Computed values

HSE06 predicts that an added P atom (bonded to 3 O at 1.60 to 1.64 Å; 5.1 Å into the amorphous GeO2 from the interface) at a Ge dangling bond (backed by three O) with P in place of the Ge (charge 0; 5.1 Å into the amorphous GeO2 from the interface) in a stack of nitrided GeO2 film on the Ge(001) substrate (remark: one small model of the interface) has an intrinsic-atomic-orbital (IAO) charge of P (ground state) of 1.29 e.